First-principles data

RPBE + Boltzmann transport run on breithauptite (NiSb) [P63/mmc, #194] (remark: the same calculation in r2SCAN missed its lab check) finished: phonon-limited resistivity at 673 K (along a) = 23.5 μΩ cm, phonon-limited resistivity at 673 K (along c) = 30.5 μΩ cm, phonon-limited resistivity at 673 K (averaged over directions) = 25.5 μΩ cm
PBEsol + Boltzmann transport run on Ru2B3 [P63/mmc, #194] (remark: the same calculation in r2SCAN missed its lab check) finished: phonon-limited resistivity at 673 K (along a) = 12.0 μΩ cm, phonon-limited resistivity at 673 K (along c) = 23.7 μΩ cm, phonon-limited resistivity at 673 K (averaged over directions) = 14.4 μΩ cm
PBEsol + Boltzmann transport run on Mg2Cu [Fddd, #70], a < b < c (remark: the same calculation in r2SCAN missed its lab check) finished: phonon-limited resistivity at 673 K (along a) = 12.0 μΩ cm, phonon-limited resistivity at 673 K (along b) = 14.6 μΩ cm, phonon-limited resistivity at 673 K (along c) = 16.3 μΩ cm, phonon-limited resistivity at 673 K (averaged over directions) = 14.1 μΩ cm
PBEsol + Boltzmann transport run on Ca2Pd3Ge [R-3m, #166] (remark: the same calculation in r2SCAN missed its lab check) finished: phonon-limited resistivity at 673 K (along a) = 41.8 μΩ cm, phonon-limited resistivity at 673 K (along c) = 19.1 μΩ cm, phonon-limited resistivity at 673 K (averaged over directions) = 29.9 μΩ cm
RPBE + Boltzmann transport run on D023 Al3Zr, D0_23 structure (remark: the same calculation in r2SCAN missed its lab check) finished: phonon-limited resistivity at 673 K (along a) = 22.9 μΩ cm, phonon-limited resistivity at 673 K (along c) = 46.9 μΩ cm, phonon-limited resistivity at 673 K (averaged over directions) = 27.6 μΩ cm
PBEsol + Boltzmann transport run on L11 PtCu (remark: the same calculation in r2SCAN missed its lab check) finished: phonon-limited resistivity at 673 K (along a) = 6.57 μΩ cm, phonon-limited resistivity at 673 K (along c) = 10.4 μΩ cm, phonon-limited resistivity at 673 K (averaged over directions) = 7.48 μΩ cm
r2SCAN + SOC + Boltzmann transport run on CaRh2Ge2 [I4/mmm, #139] (remark: the same calculation in r2SCAN missed its lab check) finished: phonon-limited resistivity at 673 K (along a) = 40.0 μΩ cm, phonon-limited resistivity at 673 K (along c) = 21.6 μΩ cm, phonon-limited resistivity at 673 K (averaged over directions) = 31.2 μΩ cm
r2SCAN + Boltzmann transport run on alpha-ThSi2-type LaSi2 (remark: this method missed its lab check) finished: phonon-limited resistivity at 673 K (along a) = 52.6 μΩ cm, phonon-limited resistivity at 673 K (along c) = 55.8 μΩ cm, phonon-limited resistivity at 673 K (averaged over directions) = 53.6 μΩ cm
PBEsol + Boltzmann transport run on SrNi3Ge2 [P63/mmc] (remark: the same calculation in r2SCAN missed its lab check) finished: phonon-limited resistivity at 673 K (along a) = 23.6 μΩ cm, phonon-limited resistivity at 673 K (along c) = 383 μΩ cm, phonon-limited resistivity at 673 K (averaged over directions) = 34.3 μΩ cm
PBEsol + Boltzmann transport run on tetragonal NiZn (remark: the same calculation in r2SCAN missed its lab check) finished: phonon-limited resistivity at 673 K (along a) = 11.4 μΩ cm, phonon-limited resistivity at 673 K (along c) = 5.63 μΩ cm, phonon-limited resistivity at 673 K (averaged over directions) = 8.50 μΩ cm
r2SCAN + SOC + Boltzmann transport run on CaAg2Ge2 [I4/mmm, #139] (remark: the same calculation in r2SCAN missed its lab check) finished: phonon-limited resistivity at 673 K (along a) = 33.3 μΩ cm, phonon-limited resistivity at 673 K (along c) = 19.8 μΩ cm, phonon-limited resistivity at 673 K (averaged over directions) = 27.2 μΩ cm
r2SCAN + Boltzmann transport run on AlB2-type MgB2 [P6/mmm] (remark: this method missed its lab check) finished: phonon-limited resistivity at 673 K (along a) = 24.3 μΩ cm, phonon-limited resistivity at 673 K (along c) = 22.5 μΩ cm, phonon-limited resistivity at 673 K (averaged over directions) = 23.7 μΩ cm
r2SCAN + Boltzmann transport run on MgPd5P [P4/mmm, #123] (remark: this method missed its lab check) finished: phonon-limited resistivity at 673 K (along a) = 30.1 μΩ cm, phonon-limited resistivity at 673 K (along c) = 20.6 μΩ cm, phonon-limited resistivity at 673 K (averaged over directions) = 26.1 μΩ cm
PBEsol + Boltzmann transport run on Ru2Al3 [I4/mmm, #139] (remark: the same calculation in r2SCAN missed its lab check) finished: phonon-limited resistivity at 673 K (along a) = 16.8 μΩ cm, phonon-limited resistivity at 673 K (along c) = 55.7 μΩ cm, phonon-limited resistivity at 673 K (averaged over directions) = 21.9 μΩ cm
RPBE + Boltzmann transport run on LuGe2 [Cmcm, #63] (remark: the same calculation in r2SCAN missed its lab check) finished: phonon-limited resistivity at 673 K (along a) = 55.8 μΩ cm, phonon-limited resistivity at 673 K (along b) = 90.0 μΩ cm, phonon-limited resistivity at 673 K (along c) = 39.1 μΩ cm, phonon-limited resistivity at 673 K (averaged over directions) = 55.0 μΩ cm
r2SCAN + SOC + Boltzmann transport run on Ti2InC MAX phase (remark: the same calculation in r2SCAN missed its lab check) finished: phonon-limited resistivity at 673 K (along a) = 23.2 μΩ cm, phonon-limited resistivity at 673 K (along c) = 114 μΩ cm, phonon-limited resistivity at 673 K (averaged over directions) = 31.6 μΩ cm